Simulation summary

| Compound | Symmetry | System | Method | Remark | Result |
|---|---|---|---|---|---|
| rhombohedral HgIn4P4S | R3m, no. 160 | Eu_Hg defect, in the growth limit that most favours this defect | r2SCAN+rVV10 with HSE06 band edges | - | formation energy at the VBM for charge state 0 1.12 eV |
| orthorhombic Cs(NH3)NH2 | Pnma, no. 62 | C_N defect, Wyckoff 4c, x = 0.49, y = 0.25, z = 0.74, at equilibrium with the competing phases the host would decompose into | r2SCAN with HSE06 band edges | - | formation energy at the VBM for charge state +1 2.50 eV; formation energy at the VBM for charge state 0 2.33 eV; formation energy at the VBM for charge state -1 4.24 eV |
| HgCdO2 | R-3m | F on O's site, in equilibrium with the phases into which the crystal would decompose | r2SCAN with HSE06 band edges | further charges may be stable | formation energy at the VBM for charge state +1 -0.41 eV; formation energy at the VBM for charge state 0 1.21 eV |
| orthorhombic Te2SO7 | Pmn21, no. 31 | Sb_Te defect, in the growth limit that most favours this defect | r2SCAN+rVV10 with HSE06 band edges | The perfect crystal gains by a distortion that a defect or a carrier set off in another calculation, so it is probably unstable at 0 K, and these numbers are for the undistorted form | formation energy at the VBM for charge state +1 -1.24 eV; formation energy at the VBM for charge state -1 2.28 eV |
| chalcopyrite GaAlP2 | - | Si_Al defect, in the growth limit that most favours this defect | r2SCAN with HSE06 band edges | - | formation energy at the VBM for charge state +1 -1.12 eV; formation energy at the VBM for charge state 0 1.12 eV; formation energy at the VBM for charge state -1 3.85 eV |
| tetragonal La2Cu2O2TeS | P4mm, no. 99 | Mg_La defect, Wyckoff position 1b at (0.5, 0.5, 0.27), most favourable chemical potential limit for the defect | r2SCAN with HSE06 band edges | - | formation energy at the VBM for charge state 0 1.38 eV; formation energy at the VBM for charge state -1 1.41 eV |
| cubic K2LiGaF6 | Fm-3m, no. 225 | Li_K defect, in the growth limit that most favours this defect | r2SCAN with HSE06 band edges | - | formation energy at the VBM for charge state +1 -1.04 eV; formation energy at the VBM for charge state 0 0.71 eV; formation energy at the VBM for charge state -1 9.24 eV; formation energy at the VBM for charge state -2 16.78 eV |
| monoclinic AgZnGaTe3 | Cm, no. 8 | Vac_Ga defect, in the growth limit that most favours this defect | r2SCAN+rVV10 with HSE06 band edges | further charges may be stable | formation energy at the VBM for charge state -2 1.88 eV; formation energy at the VBM for charge state -3 2.68 eV |
| monoclinic Hg2(AsO4)F | C2/c, no. 15 | S_F defect, in equilibrium with the competing phases the host would decompose into | r2SCAN with HSE06 band edges | further charges may be stable | formation energy at the VBM for charge state +2 4.01 eV; formation energy at the VBM for charge state +1 4.52 eV; formation energy at the VBM for charge state 0 5.76 eV; formation energy at the VBM for charge state -1 6.92 eV |
| rhombohedral Ga4AlSb5 | R3m, no. 160 | C_Sb defect, Wyckoff 3a (0, 0, 0.85), at the chemical potential limit that most favors the defect | r2SCAN+rVV10 with HSE06 band edges | - | formation energy at the VBM for charge state 0 2.60 eV; formation energy at the VBM for charge state -1 2.62 eV |
| BaSi7N10 | Pc | Al on Si's site, site 2a at 0.11 0.38 0.36, in the growth that favours it most | r2SCAN with HSE06 band edges | further charges may be stable | formation energy at the VBM for charge state 0 1.73 eV; formation energy at the VBM for charge state -1 2.98 eV |
| ZnPtF6 | R-3 | O on F's site, in the growth that favours it most | r2SCAN with HSE06 band edges | - | formation energy at the VBM for charge state +1 0.57 eV; formation energy at the VBM for charge state 0 1.62 eV; formation energy at the VBM for charge state -1 4.79 eV |
| tetragonal Sc2WO6 | P42/mnm, no. 136 | F_O defect, 4f position, fractional coordinates 0.29, 0.29, 0, optimal growth conditions for forming this defect | r2SCAN with HSE06 band edges | further charges may be stable | formation energy at the VBM for charge state +1 -2.63 eV; formation energy at the VBM for charge state 0 0.56 eV |
| orthorhombic CdZn4Se4S | Imm2, no. 44 | Sm_Cd defect, in the growth limit that most favours this defect | r2SCAN with HSE06 band edges | - | formation energy at the VBM for charge state +1 -0.27 eV; formation energy at the VBM for charge state 0 2.00 eV |
| rhombohedral MgZnSe2 | R3m, no. 160 | Mg_i defect, in the growth limit that most favours this defect | r2SCAN+rVV10 with HSE06 band edges | further charges may be stable | formation energy at the VBM for charge state +2 -1.52 eV |
| antifluorite Na2Se | Fm-3m, no. 225 | F_Se defect, in the growth limit that most favours this defect | r2SCAN+rVV10 with HSE06 band edges | - | formation energy at the VBM for charge state +1 -1.17 eV; formation energy at the VBM for charge state 0 1.34 eV; formation energy at the VBM for charge state -1 4.61 eV |